| Crystal | Case | Method | Remark | Result |
|---|---|---|---|---|
| CH3C(N)NH2 adsorbed on the Co (0001) facet | - | r2SCAN+rVV10//rev-vdW-DF2 | the same calculation in rev-vdW-DF2 missed its lab check | formation energy taking CH4(g), NH3(g) and H2(g) as reference states 1.49 eV |
| Sc(cyclo[C(CH2)CHCHCHCH]) adsorbed on Al/Sc-terminated Al3Sc(111) | - | r2SCAN+rVV10//rev-vdW-DF2 | the same calculation in rev-vdW-DF2 missed its lab check | formation energy relative to Sc(s), CH4(g) and H2(g) 5.23 eV |
| Ti(CH3)Br3/Al3Ti(110) (Al-terminated) | - | RPBE//rev-vdW-DF2 | the same calculation in rev-vdW-DF2 missed its lab check | formation energy relative to Ti(s), HBr(g), CH4(g) and H2(g) -3.76 eV |
| BOH adsorbed on W(110) | - | optB88-vdW//rev-vdW-DF2 | the same calculation in rev-vdW-DF2 missed its lab check | formation energy taking BH3(g), H2O(g) and H2(g) as reference states -2.51 eV |
| interstitial chlorine in amorphous indium gallium oxide (In:Ga = 2:1) | at a site where it rests at charge -1 as a chloride ion, with Cl bonded to In at 2.61 Å, In at 2.61 Å, In at 2.89 Å, Fermi level at the conduction band minimum, against ½Cl2 | DFT (r2SCAN) | a learned potential made the glass; not checked against measurements; one site in one model | ΔE_f (charge -1) -0.22 eV |
| CHOH adsorbed on N-terminated ε-TaN(10-11) | - | r2SCAN+rVV10//rev-vdW-DF2 | the same calculation in rev-vdW-DF2 missed its lab check; some starts fell apart, so it may be short-lived | formation energy taking CH4(g), H2O(g) and H2(g) as reference states 0.44 eV |
| c-CCCH2CH2CH(O)CCHCH2/Ir(211) | - | RPBE//rev-vdW-DF2 | the same calculation in rev-vdW-DF2 missed its lab check | formation energy taking H2O(g), CH4(g) and H2(g) as reference states 10.40 eV |
| interstitial H near the interface of pseudomorphic Si on Si0.75Ge0.25(001) | 1.3 Å into the Si from interface 1, bonded to 2 Si at charge +1, bonded to 1 Si at charge -1, Fermi level at the VBM of Si0.75Ge0.25, against H2 molecules | DFT (r2SCAN) | one site in one model; not checked against measurements | ΔE_f, charge state +1 1.20 eV; ΔE_f, charge state 0 1.61 eV; ΔE_f, charge state -1 1.95 eV |
| SiH3SiHSiH3 adsorbed on the Cp-precovered, Ni/Si-terminated NiSi(111) surface (1.9 Cp/nm²) | 1.54 nm² cell | r2SCAN+rVV10//rev-vdW-DF2 | the same calculation in rev-vdW-DF2 missed its lab check on clean surfaces | formation energy (reference species: SiH4(g), H2(g)) -1.26 eV |
| CHOH* on Cl-precovered Mo(110), 8.9 Cl nm⁻² | 1.12 nm² cell | optB88-vdW//rev-vdW-DF2 | the same calculation in rev-vdW-DF2 missed its lab check on clean surfaces | formation energy taking CH4(g), H2O(g) and H2(g) as reference states 2.32 eV |
| atomic O adsorbed on Rh(111) precovered with 2.0 CH2CHCH2 per nm² | 1.01 nm² cell | rev-vdW-DF2 | this method missed its lab check on clean surfaces | formation energy (reference species: H2O(g), H2(g)) 0.17 eV; adsorption energy difference from the bare surface (positive if weaker) -0.05 eV |
| near-interface O vacancy in SiO2/Si3N4 | 1.5 Å into the amorphous SiO2 from interface 1, at a site bonded to 2 Si, Fermi level at the VBM of amorphous Si3N4, against O2 molecules | DFT (r2SCAN) | one site in one model; the carrier is trapped on other atoms nearby; not checked against measurements | ΔE_f, charge state +1 6.55 eV |
| H interstitial at SiO2/4H-SiC interfaces on the two polar faces | 1.6 Å into the amorphous SiO2 from interface 1, the Si face, (0001), of 4H-SiC against SiO2, bonded to 1 O at charge +1, bonded to 1 Si at charge -1, Fermi level at the VBM of 4H-SiC, against H2 molecules | hybrid DFT (HSE06) | one site in one model; its depth differs with its charge; not checked against measurements | ΔE_f, charge state -1 4.10 eV |
| substitutional fluorine impurity (F_O) in amorphous In-Ga-Zn-O of composition In:Ga:Zn = 3:1:1 | at an O site originally bonded to Ga at 1.83 Å, In at 2.07 Å, In at 2.20 Å, Fermi level at the conduction band minimum, against ½F2 and ½O2 | HSE06 (relaxed in HSE06) | a learned potential made the glass; not checked against measurements; one site in one model | ΔE_f (charge +1) -1.08 eV |
| cyclo[CCHCHCHCHCH] adsorbed on Si-terminated tetragonal WSi2(112) | - | r2SCAN+rVV10//rev-vdW-DF2 | the same calculation in rev-vdW-DF2 missed its lab check | formation energy (reference species: CH4(g), H2(g)) 6.46 eV |
| N on O's site in amorphous In-Ga-Zn oxide (In:Ga:Zn = 1:2:1) | at an O site originally bonded to Ga at 1.85 Å, Zn at 1.94 Å, In at 2.27 Å, Fermi level at the conduction band minimum, against ½N2 and ½O2 | hybrid DFT (HSE06) | a learned potential made the glass; not checked against measurements, and a related check on crystals missed; a single hole may be bound too weakly; one site in one model | ΔE_f (charge 0) 4.39 eV |